Calculated properties

Within r2SCAN+rVV10, In5N4 [R3m] is found to have a bulk modulus B0 of 118 GPa.